DFT results

## gaseous InHMe2, name: hydridodimethylindium
binary-encounter-Bethe (BEB) theory on Hartree-Fock orbitals with an ωB97M-V threshold results
remark: not checked against measurements
electron-impact ionization rate coefficient (Maxwellian electrons, kT = 2 eV): 3.3e-16 m³/s
electron-impact ionization rate coefficient (Maxwellian electrons, kT = 3 eV): 2.5e-15 m³/s
electron-impact ionization rate coefficient (Maxwellian electrons, kT = 5 eV): 1.5e-14 m³/s
electron-impact ionization rate coefficient (Maxwellian electrons, kT = 10 eV): 7.6e-14 m³/s

## gaseous IrF, name: iridium monofluoride
binary-encounter-Bethe (BEB) theory on Hartree-Fock orbitals with an ωB97M-V threshold results
remark: not checked against measurements; its ionization threshold is unsure; Hartree-Fock's electronic state may differ from DFT's
electron-impact ionization rate coefficient (Maxwellian electrons, kT = 2 eV): 1.8e-16 m³/s
electron-impact ionization rate coefficient (Maxwellian electrons, kT = 3 eV): 1.4e-15 m³/s
electron-impact ionization rate coefficient (Maxwellian electrons, kT = 5 eV): 8.8e-15 m³/s
electron-impact ionization rate coefficient (Maxwellian electrons, kT = 10 eV): 4.4e-14 m³/s

## gaseous Rh(Me-amd)(CO)2, name: dicarbonyl(N,N'-dimethylacetamidinato)rhodium
binary-encounter-Bethe (BEB) theory on Hartree-Fock orbitals with an ωB97M-V threshold results
remark: not checked against measurements; Hartree-Fock's electronic state may differ from DFT's
electron-impact ionization rate coefficient (Maxwellian electrons, kT = 2 eV): 7.5e-16 m³/s
electron-impact ionization rate coefficient (Maxwellian electrons, kT = 3 eV): 4.9e-15 m³/s
electron-impact ionization rate coefficient (Maxwellian electrons, kT = 5 eV): 2.9e-14 m³/s
electron-impact ionization rate coefficient (Maxwellian electrons, kT = 10 eV): 1.5e-13 m³/s

## gaseous MgCl(NMe2), name: chloro(dimethylamido)magnesium
binary-encounter-Bethe (BEB) theory on Hartree-Fock orbitals with an ωB97M-V threshold results
remark: not checked against measurements
electron-impact ionization rate coefficient (Maxwellian electrons, kT = 2 eV): 5.9e-16 m³/s
electron-impact ionization rate coefficient (Maxwellian electrons, kT = 3 eV): 3.8e-15 m³/s
electron-impact ionization rate coefficient (Maxwellian electrons, kT = 5 eV): 2.1e-14 m³/s
electron-impact ionization rate coefficient (Maxwellian electrons, kT = 10 eV): 1e-13 m³/s